Computed values

Q: What does LAK on r2SCAN geometries give for an In atom (bonded to 5 O at 2.06 to 2.18 Å) in amorphous In-Ga oxide (In:Ga = 2:1) (defect-free, quenched sample 6) (remark: such values missed their lab check, which had only other elements; a learned potential made the glass)?
A: The C_Q(¹¹⁵In) is -175 MHz.

Task: estimate the harmonic transition-state theory on r2SCAN+rVV10//rev-vdW-DF2 result for the elementary step Ir(acac)3* → Ir(CH3C(O)CC(CH3)O)(acac)2* + H* on Ir(211) with 5.5 NH nm⁻² preadsorbed (1.82 nm² cell, acac: acetylacetonate) (remark: the same calculation in rev-vdW-DF2 missed its lab check on clean surfaces' barriers; the layer rearranges into a higher form than its reference, and a lower one may exist; the search may have missed a lower arrangement of the layer; any barrier to entering the layer is left out; may be too fast, as any rise to the separated fragments isn't counted).
Answer: log₁₀ of the reaction probability per gas-surface collision at 300 °C, without blocking by the layer 0.0

Q: What does LAK on r2SCAN geometries give for an In atom (neighbours O at 2.13, 2.15, 2.16, 2.19, 2.20 and 2.26 Å; nearest metal Zn at 2.90 Å; 5.13 Å from the defect) at an O vacancy with one H 3.8 Å away (charge 0; as H on metal; the missing O was bonded to 1 In and 2 Ga; the metals nearest to the vacant site are In at 1.5 Å, Ga at 1.8 Å, Zn at 2.3 Å, Ga at 2.8 Å and Zn at 3.7 Å) in amorphous phase of In-Ga-Zn-O with 1:2:1 cation stoichiometry (remark: a learned potential made the glass; this form is never the stable one in HSE06)?
A: The N_s↑ − N_s↓ in the atom's PAW sphere is 0.002 electrons, the p contribution to the atom's net spin in its projector augmented-wave (PAW) sphere is 0.002 electrons and the net spin of d character in the atom's projector augmented-wave sphere is 0.001 electrons.

Q: What does PBEsol give for the band of the Hf-O stretch of OH bonded to Hf (mixed with the motion of the slab's own bonds; the higher in wavenumber of 2 such; one mode per cell) at the reacting site after the step Hf-O-H* + SiH(NMe2)3 → Hf-O-SiH(NMe2)2* + HNMe2 (earlier: HfCl4 binds at O-H and loses Cl as HCl, then H2O replaces the grafted group's Cl with OH, releasing HCl (three times)) on α-cristobalite SiO2(101) with 4.9 single silanols per nm² (1.6 nm² cell) (remark: the product may have lower forms)?
A: The average length of the bonds undergoing the stretching vibration is 1.935 Å.

Task: estimate the LAK on r2SCAN geometries result for an O atom (bonded to 2 Ga and 1 Zn; 2.37 Å from the defect) at an O vacancy (charge +2; the missing O was bonded to 3 Ga; nearest metals Ga at 1.8 Å, Ga at 2.4 Å, Ga at 2.6 Å, Ga at 2.9 Å and Ga at 3.3 Å) in amorphous Ga-Zn-O with Ga:Zn = 5:1 (remark: such values missed their lab check; a learned potential made the glass; includes a lasting rearrangement of the glass).
Answer: C_Q (e²qQ/h) of ¹⁷O 5.59 MHz

Task: estimate the r2SCAN result for a vanadium-on-Ga substitution in β-Ga2O3 (Ga site type: 6 × O at mean 2.00 Å, spin polarization 0 μB at q = +2 and 1 μB at q = +1, metastable minimum used for q = +2) (remark: such values missed their lab check).
Answer: Franck–Condon energy E_FC in final charge state +2, from the ground-state geometry of initial charge state +1 0.89 eV, S (q = +2, from the q = +1 geometry) 22, accepting-mode phonon energy ħΩ for charge state +2, along the +2/+1 configuration coordinate 33 meV, Franck–Condon energy E_FC in final charge state +1, from the ground-state geometry of initial charge state +2 1.02 eV, S (q = +1, from the q = +2 geometry) 25 and accepting-mode phonon energy ħΩ for charge state +1, along the +2/+1 configuration coordinate 34 meV

Task: estimate the harmonic transition-state theory on RPBE//rev-vdW-DF2 result for the elementary step CH3N(CH3)CH2CHNCH2* + * → CH3N(CH3)CH2CHNCH* + H* on NiAl(100) with Al termination.
Answer: log₁₀ of the forward rate constant k_f (s⁻¹) at 200 °C 8.8, log₁₀ of the forward rate constant k_f (s⁻¹) at 300 °C 9.5, log₁₀ of the forward rate constant k_f (s⁻¹) at 400 °C 10.0 and 300 °C reverse rate constant per site at unit coverages, log10(k/s⁻¹) 8.2

Task: estimate the r2SCAN on HSE06 geometries result for the W–C complex (W_Hf–C_O) in monoclinic HfO2 (charge +1, spin 1/2, on the O site with 4 Hf at a mean 2.20 Å, about C1 symmetry, nucleus: O with 3 Hf at 2.03 to 2.14 Å, 2.9 Å from the atom with the most spin) (remark: this charge is never the stable one; in a test radical the isotropic part was over 25% off the all-electron value).
Answer: Fermi contact hyperfine coupling a_iso of ¹⁷O -8.25 MHz and ¹⁷O anisotropic HFCC A_aniso (A∥ = A_iso + 2A_aniso) -3.74 MHz

Q: What does HSE06 on r2SCAN+rVV10 geometries give for layered hexagonal (held flat) AlN with Mg on 12.5% of the cation sites and Hf on 12.5% of the cation sites, with the dopants filling adjacent basal planes in turn (fully relaxed Al36Mg6Hf6N48 supercell) (remark: this method missed its lab check)?
A: The calculated E_gap (counting any defect levels) is 3.88 eV.

Task: estimate the rev-vdW-DF2//r2SCAN+rVV10 result for the reaction Pb(NH3)* + 2 F* → Pb vacancy + PbF2(NH3)(g) at a top Pb atom (originally bonded to 7 F) on β-PbF2 (111) surface (simulation cell with a 1.35 nm² cross-section parallel to the surface) (remark: not checked against measurements; the vacancy's form may be peculiar to r2SCAN+rVV10).
Answer: desorption energy of the etching product 2.99 eV

Task: estimate the r2SCAN ΔSCF on r2SCAN+rVV10 geometries result for a B atom (in BCl2; bonded to 2 Cl, and to 2 O of the surface) of reacted BCl3 (split into BCl2 (on Al and O) and Cl (on Al)) on bare non-crystalline Al2O3 (areal coverage of 0.90 per square nanometer) (remark: not checked against measurements; one small patch, and a learned potential made the glass; other products may be lower).
Answer: B 1s core-level shift with respect to B bound to 3 Cl atoms in gaseous BCl3 -0.72 eV, initial-state contribution to the B 1s core-level shift relative to B bonded to 3 Cl in gas-phase BCl3 0.13 eV and B 1s final-state shift (screening part only) vs. B bonded to 3 Cl in BCl3(g) -0.85 eV

Task: estimate the r2SCAN result for a Ga atom (neighbours O at 1.93, 1.98, 2.00, 2.08 and 2.18 Å; H at 1.63 Å; nearest metal In at 3.12 Å; 1.63 Å from the defect) at interstitial H (charge -1; as H on metal; nearest metals Ga at 1.6 Å, Ga at 1.6 Å, Ga at 2.5 Å, Ga at 3.1 Å and Ga at 3.3 Å) in amorphous phase of In-Ga-Zn-O with 1:4:1 cation stoichiometry (remark: not checked against measurements; a learned potential made the glass; usually not the lowest form at this charge; includes a lasting rearrangement of the glass; without the cell's charged background, about 0.2 eV higher per unit of positive charge; with the core hole its sign may differ).
Answer: initial-state ΔBE(Ga 1s) vs. the Ga mean in the defect-free film 0.06 eV and initial-state Ga 1s core-level binding energy shift relative to the same atom in the defect-free structure 0.18 eV

Task: estimate the RPBE molecular dynamics result for one impact of a neutral 50 eV Ar atom on Cl/Cu(111) with 9.1 Cl per nm² added to the bare surface (normal incidence, aim point 0.1 Å from the highest-lying Cu, line–atom distances 1.83 Å (Cl, 1.6 Å above top) and 1.97 Å (Cl, 1.6 Å above top), 0 K slab) (remark: not checked against measurements; one trajectory, not a mean).
Answer: number of unrestored bonds in the slab between the remaining atoms, after relaxing 94 and number of new bonds in the slab between the atoms that remain, after relaxing 56

Q: What does RPBE ΔSCF on r2SCAN+rVV10 geometries give for an O atom (in C6MoO6; bonded to C; one of 2 alike) of reacted Mo(CO)6 (split into C5MoO5 (on Ta) and CO (on Ta)) on bare θ-TaN(0001), ending in Ta (areal coverage of 1.12 per square nanometer) (remark: its lab check passed, but had no case like this; the surface is metastable, as it has a lower form; other products may be lower; a charge-transfer final state, so the main line may lie higher)?
A: The O 1s core-level binding energy relative to E_F (calibrated against one experimental peak) is 532.59 eV.

Q: What does PBEsol on r2SCAN geometries give for Ti diffusion by exchange with a vacancy in Nb2N in P-31m (replacing niobium, with a niobium-site vacancy as its partner) (remark: not checked against measurements; activation energies built on it missed their lab check)?
A: The migration barrier within the (001) plane is 3.17 eV, the upper bound on the 3D migration barrier is 3.60 eV and the highest transition-state energy among the impurity hops, referenced to the ground-state impurity–vacancy complex is 2.78 eV.

Q: What does ωB97X-D3(BJ) give for an intermediate species in the vapor-phase ligand exchange of WOF4 with TiCl4 producing WOClF3 and TiCl3F (singlet spin state, old bonds retained alongside the new)?
A: The Ti–F separation for the bond created by the reaction is 2.23 Å and the titanium-fluorine bond order from Mayer analysis for the bond that the reaction forms is 0.23.

Task: estimate the HSE06 result for Al on Zr's site next to N on O's site in monoclinic ZrO2 in P21/c (charge +1, spin 1/2, on the O site with 3 Zr at a mean 2.09 Å, about C1 symmetry, nucleus: O with 1 N at 1.39 Å and 3 Zr at 2.16 to 2.37 Å, 1.39 Å from the atom with the most spin) (remark: this charge is never the stable one).
Answer: principal component of A(¹⁷O) with the smallest absolute value 9.41 MHz, ¹⁷O principal hyperfine coupling constant (middle by magnitude) 13.7 MHz, ¹⁷O principal hyperfine coupling constant (largest in magnitude) -62.9 MHz and core-polarisation term of the isotropic ¹⁷O HFCC 18.5 MHz

Q: What does ωB97M-V//ωB97X-D3(BJ) give for the pre-reactive complex for the protonolysis reaction Al(C2H5)2(OH) + H2O → Al(C2H5)(OH)2 + C2H6 in the gas phase (total electron spin 0) (remark: not checked against measurements)?
A: The enthalpy at 298 K with respect to the infinitely separated reactants is -72.9 kJ mol⁻¹.

Q: What does RPBE give for diffusion of the interstitial O in bulk C11b MoSi2 (remark: not checked against measurements)?
A: The migration activation energy is 0.82 eV.

Task: estimate the r2SCAN result for an O atom (bonded to 3 In and 1 Zn; 3.64 Å from the defect) at an O vacancy with one H 3.7 Å away (charge -1; as H on metal; the missing O was bonded to 3 In; the metals nearest to the vacant site are In at 1.9 Å, In at 2.0 Å, In at 2.4 Å, In at 2.7 Å and Zn at 4.0 Å) in amorphous In-Zn-O with In:Zn = 5:1 (remark: such values missed their lab check; a learned potential made the glass; the structure isn't a minimum in HSE06; it may ionize in a larger cell; metals trap two of the electrons, and in HSE06 such forms are almost never as stable as charge +1).
Answer: C_Q (e²qQ/h) of ¹⁷O -2.82 MHz and quadrupole asymmetry parameter η 0.56

Task: estimate the rev-vdW-DF2 result for WO2Cl2* → WO2Cl* + Cl* on the Si-terminated tetragonal WSi2(112) surface with 4.8 CH3/nm² preadsorbed (1.24 nm² of surface per periodic cell) (remark: the barrier may be far too high, as the path may not begin at the reactant's lowest pose; the saddle has no imaginary mode on a rigid slab; the surface itself rearranges; the layer rearranges into a higher form than its reference, and a lower one may exist).
Answer: transition-state W–Cl bond length for the bond being broken 4.34 Å, Bader charge on the adsorbate in the transition state (net) -1.56 e and ZPE correction to the forward barrier -0.01 eV

Task: estimate the r2SCAN result for the vacancy–Li complex (V_O–Li_Be) in wurtzite BeO (most stable geometry for each charge state) (remark: not checked against measurements).
Answer: (-1/0) level relative to the valence band maximum 4.23 eV, d(E_T − E_V)/dp, 0/-1 level -11 meV/GPa and ∂(E_CBM − ε(0/-1))/∂P 61 meV/GPa

Task: estimate the RPBE//rev-vdW-DF2 result for Hf(NH3)Cp2 adsorbed on Hf/N-terminated HfN(100) (remark: the same calculation in rev-vdW-DF2 missed its lab check; some starts fell apart, so it may be short-lived).
Answer: formation energy referenced to solid Hf and gas-phase CH4, NH3 and H2 12.20 eV

Task: estimate the r2SCAN+rVV10 result for Na on Cd's site in zinc-blende CdTe in F-43m.
Answer: N_unpaired (q = 0) 1 and N_unpaired (q = -1) 0.0

Q: What does ωB97M-V//ωB97X-D3(BJ) give for gaseous Co(cyclo[C(CHCH3)CHCHCHCH])(EtCp)?
A: The singlet–triplet splitting E(S) − E(T) is 31.4 kJ mol⁻¹.

Task: estimate the rev-vdW-DF2 result for an ordered monolayer of the phosphonic acid C11H25O3P (R-PO(OH)2 → RPO3H* + ½ H2, R = undecyl) on clean Rh(111) (4.02 molecules/nm², 1 per cell).
Answer: number of tail bonds in the gauche conformation 0 per cell, mean number of adsorbate–substrate bonds 2 per molecule and average O(molecule)–Rh(surface) bond distance 2.12 Å

Q: What does BEEF-vdW on rev-vdW-DF2 geometries give for an ordered monolayer of the amine C12H27N (R-NH2 → RNH2*, R = dodecyl) on clean β-Mo2N-structure W2N(001), tetragonal phase (3.64 molecules/nm², 2 per cell) (remark: not checked against measurements)?
A: The work function Φ of the uncoated substrate is 4.18 eV.

Task: estimate the rev-vdW-DF2//r2SCAN+rVV10 result for the reaction Zr(NH3)* + NH3(g) → Zr(NH3)2* at a top Zr atom (originally bonded to 6 F; already out on the surface, 6.4 Å from its lattice site) on m-ZrO2(-111) fluorinated to 18.0 F per nm² (1.33 nm² cell of a rebuilt version of the surface) (remark: not checked against measurements; includes a rearrangement of the surface; the last uptake includes an O atom's return to its site; the surface has many rebuilt forms, and lower ones may exist; the surface is metastable, as it has a lower form).
Answer: reaction energy for uptake of the ligand -1.58 eV

Task: estimate the r2SCAN on HSE06 geometries result for a Re-on-Ga substitution in ZnGaInO4 in P2/m (Ga and Zn ordered in rows, charge +2, spin 1, about Cs symmetry, nucleus: O with 1 Re at 1.96 Å and 3 In at 2.25 to 2.31 Å, 1.96 Å from the atom with the most spin) (remark: in a test radical the isotropic part was over 25% off the all-electron value).
Answer: Fermi contact hyperfine coupling a_iso of ¹⁷O -8.00 MHz and ¹⁷O anisotropic HFCC A_aniso (A∥ = A_iso + 2A_aniso) 4.33 MHz

Q: What does RPBE give for one adsorbed Sb atom on an Pd(100) substrate (remark: the same calculation in r2SCAN+rVV10 missed its lab check on barriers; the program warned about an electronic state; the slab's magnetism may be an artefact)?
A: The lowest hopping diffusion barrier is 1.119 eV and the energy barrier for the exchange mechanism with a surface atom is 0.818 eV.

Q: What does collision-limit rate theory on ωB97M-V//ωB97X-D3(BJ) give for the gas-phase ligand exchange WH3(O)F + BH3 → WH4(O) + BH2F (remark: not checked against measurements; no saddle was found, and the real rate may be far lower)?
A: The log10 of an upper bound on the high-pressure-limit rate coefficient in cm³ molecule⁻¹ s⁻¹ at 100 °C is -15.0, the log10 of an upper bound on the high-pressure-limit rate coefficient in cm³ molecule⁻¹ s⁻¹ at 200 °C is -13.6, the log10 of an upper bound on the high-pressure-limit rate coefficient in cm³ molecule⁻¹ s⁻¹ at 300 °C is -12.7 and the log10 of an upper bound on the high-pressure-limit rate coefficient in cm³ molecule⁻¹ s⁻¹ at 400 °C is -12.0.

Task: estimate the B3LYP-D4/C-PCM result for the aqueous cleavage of the Si-N bond of Si(OH)3-NHSi(OH)3 (a cluster model of silicon nitride) by H2PO4⁻ (3 further explicit waters, etchant at 1 mol/L, associative path) (remark: this method missed its lab check; ωB97M-V's Si-N barriers are far below those from measured etch rates).
Answer: ΔG(lower → upper point) at T = 25 °C using the barrier-determining pair from ωB97M-V 64.2 kJ mol⁻¹